compound & theory & remark & thermodynamic threshold (T = 0 K) [eV] \\
\hline
e + SnCl$_{2}$ → Cl + SnCl+ + 2e (dissociative ionization, gas phase) & PBE0-D3(BJ)//ωB97X-D3(BJ) & not checked against measurements & 11.11 \\